DFT results

MoTa7 (Cmmm), Hf_Ta (next to 8 Ta), x_Hf = 7.14%
functional: r²SCAN+SOC
DOS within ~0.4 eV of EF: 1.185 states/eV per atom